DFT results

a free-standing (101) film of 5 cation layers cut from tetragonal (P42/nmc) ZrO2, indexed on a 3.6 × 3.6 × 5.2 Å cell, with 3 NH3 taken up on each face per 45 Å² cell by one-shot HSE06 on r2SCAN+rVV10 orbitals and geometries (remark: not checked against measurements; it may have no barrier to the lower form; sensitive to the arrangement of H; only metastable; the k-mesh can miss a band edge) -> χ (bulk CBM, two-surface average) 0.48 eV
a free-standing (100) film of 6 cation layers cut from non-polar orthorhombic (Pbcn) HfO2, indexed on a 4.9 × 5.7 × 5.2 Å cell, with 2 H2O taken up on each face per 30 Å² cell by HSE06 on r2SCAN+rVV10 geometries (remark: not checked against measurements; sensitive to the arrangement of H; the k-mesh can miss a band edge) -> χ (bulk CBM, two-surface average) 1.85 eV
a free-standing (110) film of 3 cation layers cut from non-polar orthorhombic (Pbcn) Hf0.5Zr0.5O2, indexed on a 5.0 × 5.7 × 5.2 Å cell, Hf and Zr in alternate planes, bare by r2SCAN+rVV10 (remark: not checked against measurements; the k-mesh can miss a band edge) -> χ (bulk CBM, two-surface average) 1.75 eV